BO* → B* + O* on Si-terminated NbSi2(10-12)
functional: harmonic transition-state theory on RPBE//rev-vdW-DF2
remark: the surface itself rearranges
log10 of the reverse rate constant in s⁻¹ at 300 °C, per site at unit coverages: 2.1

β-phase Si3N4(0001) covered by 6.0 OH and 6.0 NH per nm², reaction O-H* + Mo(cht)(CO)3 → O-Mo(CO)3(cht·H)* (Mo(cht)(CO)3 = tricarbonyl(cycloheptatriene)molybdenum), supercell area 1.50 nm², p_gas = 10 Pa
functional: transition-state theory on ωB97M-V//r²SCAN+rVV10
remark: r2SCAN+rVV10 missed its lab check on sticking probabilities; the slab has a lower form; with estimated vibrations
Arrhenius activation energy for reaction from the adsorbed state (250 °C): 1.38 eV
log10 k_fwd (k_fwd in s⁻¹, adsorbed reactant) at 250 °C: -1.7
common logarithm of the rate coefficient for the reverse process (per second) at 250 °C: -0.1
log₁₀ of the forward reaction rate per surface site (s⁻¹) at 250 °C, back reaction ignored: -8.4

Me2S adsorbed on bare Cu(111), undissociated, 1.14 molecules/nm²
functional: rev-vdW-DF2
remark: the same calculation in r2SCAN+rVV10 missed its lab check
E_slab+ads − E_slab − E_ads,free: -0.89 eV

an adatom of F on free-standing monolayer antimonene (buckled honeycomb)
functional: HSE06
remark: not checked against measurements
binding energy of the free neutral atom to the sheet (positive if bound): 2.77 eV

fluorinated monoclinic HfO2(-111) surface at a F coverage of 18.3 nm⁻², reaction Hf* + 4 F* + 4 HCl(g) → Hf vacancy + HfCl4(g) + 4 HF(g) at a top Hf atom (originally bonded to already come out onto the surface, 6.3 Å from its site, and has 6 F), rebuilt surface structure, A_cell = 1.31 nm²
functional: ωB97M-V//r²SCAN+rVV10
remark: r2SCAN+rVV10 missed its lab check on which materials etch; the surface has many rebuilt forms, and lower ones may exist; the surface is metastable, as it has a lower form
overall reaction energy per atom removed: 3.70 eV

aqueous conversion of [CeO(H2O)6]²⁺ (pentagonal bipyramidal, singlet) to [CeO(H2O)5]²⁺ (octahedral, singlet), atom balance closed with H2O(liq)
functional: LC-ωPBE-D3(BJ)/SMD//B3LYP-D4 with no outer waters
remark: not checked against measurements
standard Gibbs energy difference (products − reactants) at 25 °C: 2.1 kJ/mol

amorphous InGaZnO4 quenched at 3 K/ps, O atom (neighbours Ga at 1.79 Å (which has 4 O), Zn at 1.90 Å (4 O), In at 2.15 Å (6 O)), melt-quench model no. 5, without defects
functional: r²SCAN ΔSCF
remark: not checked against measurements; a learned potential made the glass
O 1s binding energy relative to the average for oxygen in the defect-free film: 0.11 eV

amorphous phase of In-Ga-Zn-O with 1:1:4 cation stoichiometry, O atom (neighbours Zn at 1.87 Å (which has 4 O), Zn at 2.07 Å (4 O), In at 2.10 Å (5 O), Zn at 2.44 Å (5 O); 3.99 Å from the defect) at an O vacancy (charge 0; the missing O was bonded to 1 Ga and 2 Zn; nearest metals Ga at 1.5 Å, Zn at 1.7 Å, Zn at 1.7 Å, Zn at 3.4 Å and Zn at 3.4 Å)
functional: HSE06 on r²SCAN geometries
remark: such values missed their lab check; a learned potential made the glass
C_Q (e²qQ/h) of ¹⁷O: 3.05 MHz
EFG asymmetry parameter η: 0.63

second transition state in the aqueous cleavage of the Si-N bond of SiH2(NH2)-NHSiH3 (a cluster model of hydrogen-rich nitride or polysilazane) by water (helped by H3PO4), 3 further explicit waters, etchant at 1 mol/L, associative path; at this point: 2 H transfers
functional: ωB97M-V/SMD//B3LYP-D4
Wiberg bond index of the Si–N bond to the leaving group: 0.67
IAO charge on the central Si atom: 1.24 e
IAO-derived partial atomic charge on the N being displaced: -1.07 e

step in which adsorbed WF6 and adsorbed SiI3 react to give adsorbed WF5 and adsorbed SiFI3 on Si-terminated tetragonal WSi2(112)
functional: harmonic transition-state theory on rev-vdW-DF2
remark: this method missed its lab check on barriers; DFT didn't follow the whole path; further bonds break past the saddle
log10 of the forward rate constant in s⁻¹ at 200 °C, per site at unit coverages: 3.0
log10 of the forward rate constant in s⁻¹ at 300 °C, per site at unit coverages: 4.7
log10 of the forward rate constant in s⁻¹ at 400 °C, per site at unit coverages: 5.8
log10 of the reverse rate constant in s⁻¹ at 300 °C, per site at unit coverages: 7.0

gaseous MoO2Br, name: bromodioxomolybdenum
functional: ωB97M-V without VV10//ωB97X-D3(BJ)
remark: not checked against measurements
mean static electronic polarisability: 9.72 Å3

gaseous AlH(CF3), name: hydrido(trifluoromethyl)aluminium
functional: binary-encounter-Bethe (BEB) theory on Hartree-Fock orbitals with an ωB97M-V threshold
remark: not checked against measurements
rate coefficient for ionization by electron impact (Maxwell–Boltzmann distribution, k_BT_e = 2 eV): 2.7e-16 m³/s
rate coefficient for ionization by electron impact (Maxwell–Boltzmann distribution, k_BT_e = 3 eV): 1.7e-15 m³/s
rate coefficient for ionization by electron impact (Maxwell–Boltzmann distribution, k_BT_e = 5 eV): 9.1e-15 m³/s
rate coefficient for ionization by electron impact (Maxwell–Boltzmann distribution, k_BT_e = 10 eV): 4.5e-14 m³/s

beta-gallium(III) oxide, Mg_{Ga}-C_{O}, ground-state structure at each charge state q
functional: HSE06
remark: the pair may not be bound; the supercell may bias an open shell's anisotropy; its two charges lie on unlike sites or axes; not checked against measurements
ε(-1/-2) − E_VBM at ΔV/V = -1.5% (hydrostatic): 3.893 eV
ε(-1/-2) − E_VBM at ΔV/V = +1.5% (hydrostatic): 3.731 eV
thermodynamic transition level ε(-1/-2) relative to the valence band maximum under +2% biaxial strain in the (001) plane: 3.860 eV
ε(-1/-2) − E_VBM under [100] uniaxial stress at -1% strain: 3.743 eV
ε(-1/-2) − E_VBM under [100] uniaxial stress at +1% strain: 3.877 eV

first transition state in the aqueous oxidation of the Ge-Si bond of GeH(GeH3)(SiH3)-SiH3 (a cluster model of SiGe) by HO2⁻, 3 further explicit waters, etchant at 1 mol/L, multistep oxidation; at this point: Si-O forms
functional: ωB97M-V/SMD//B3LYP-D4
Wiberg bond index of the Ge–Si bond to the leaving group: 0.98
IAO charge on the central Ge atom: -0.07 e
IAO-derived partial atomic charge on the Si being displaced: 0.49 e

amorphous HfO2 with 6.7×10¹⁴ OH/cm², reaction [C4H9N]H* + Hf(NMe2)4 → [C4H9N]Hf(NMe2)3* + HNMe2 (Hf(NMe2)4 = tetrakis(dimethylamido)hafnium) at a full inhibitor layer of butylamine (bound by BuNH2 + OH* → C4H10N* + H2O; 4.2 per nm²), supercell area 1.19 nm², p_gas = 10 Pa
functional: transition-state theory on ωB97M-V//r²SCAN+rVV10
remark: not checked against measurements; one patch of a glass that a learned potential made; with estimated vibrations
log10 k_fwd (k_fwd in s⁻¹, adsorbed reactant) at 250 °C: -14.7

amorphous phase of In-Ga-Zn-O with 2:3:1 cation stoichiometry, Ga atom (neighbours O at 1.80, 1.87, 1.87 and 1.89 Å; nearest metal Ga at 3.11 Å; 4.17 Å from the defect) at an O vacancy (charge +1; the missing O was bonded to 2 In, 1 Ga and 1 Zn; nearest metals In at 1.9 Å, Zn at 2.2 Å, In at 2.4 Å, Ga at 2.6 Å and Ga at 3.7 Å)
functional: HSE06 on r²SCAN geometries
remark: a learned potential made the glass; it may ionize in a larger cell; this form is never the stable one in HSE06
local s spin magnetization inside the PAW sphere: 0.004 electrons
p-electron spin moment of the atom within its PAW sphere: 0.003 electrons
nd↑ − nd↓ in the atom's PAW sphere: 0.001 electrons

Al (Fm-3m), Nb migration by the vacancy mechanism, path: the lowest for long-range travel, on Al's site, paired with a vacancy of Al
functional: PBEsol
diffusion energy barrier: 2.00 eV

the reaction Mo(CH3C(CH2)(CH3)N)((CH3)3CN)(N(CH3)2)2* → Mo((CH3)3CN)(N(CH3)2)2* + CH3C(CH2)(CH3)N* on Mo(321)
functional: r²SCAN+rVV10//rev-vdW-DF2
remark: this method puts whole depositions too far uphill
ΔEr (each adsorbed species calculated separately): -1.63 eV

vanadium–krypton neutral-atom pair in isolation, pair energy minus the sum of the isolated-atom energies, lowest state found
functional: scalar-relativistic r²SCAN
remark: not checked against measurements; r2SCAN's free V atom has a configuration that isn't the lowest in CCSD(T)
interaction energy at a separation of 2.6 Å: 0.122 eV
interaction energy at a separation of 2.8 Å: 0.030 eV
interaction energy at a separation of 3 Å: -0.006 eV

rhombohedral LAO, Sr_{La}-Si_{Al}, defect charge 0, C1 point symmetry
functional: HSE06 at r²SCAN's lattice
⟨d(Si–O)⟩ over 6 O neighbors of the defect Si: 1.812 Å

Cl in place of one Si atom 2.6 Å below the Si/Ti-terminated Ti5Si3(0001) surface
functional: r²SCAN+rVV10 on rescaled rev-vdW-DF2 geometries
remark: the same calculation in rev-vdW-DF2 missed its lab check on pure metals; the slab may have a lower magnetic state
E_f(Cl_Si) vs. HCl(g) − 0.5 H2(g) and solid Si: 2.21 eV
E_segr from a like site at 5.1 Å depth to this site (negative if exothermic): -0.03 eV

(Zn, Hf)-codoped w-GaN with Zn on 4.17% and Hf on 4.17% of cation sites, 0 GPa, Ga44Zn2Hf2N48 quasirandom supercell, single configuration
functional: LDA
remark: not checked against measurements
unit-cell parameter a: 3.171 Å
c lattice parameter: 5.153 Å

aqueous Si–O hydrolysis (cluster: Si(OSiH3)2(OH)-OSiH3, model for: SiO2, reagent: H2O, assisting species: H2SO4), 3 more waters included explicitly, 1 mol dm⁻³ etchant with its components already associated, proceeds associatively
functional: LC-ωPBE-D3(BJ)/SMD//B3LYP-D4
remark: this method missed its lab check
ΔG‡ at 25 °C (maximum rise in G from the reactants or any prior minimum): 74.2 kJ/mol
log10 of the pseudo-first-order Eyring rate constant per bond in s⁻¹ at 25 °C and 1 mol/L preassociated etchant: -0.2

Zr2NiP2 (P63/mmc), r2SCAN-optimized geometry
functional: r²SCAN + spin-orbit coupling + Boltzmann transport with a constant mean free path
remark: the same calculation in r2SCAN missed its lab check
apparent charge-carrier density from the modulus of the mean Hall constant at 295 K: 0.419 ×10²² cm⁻³
μH/λ at 295 K (mean free path λ in nm): 3.31 cm2/V·s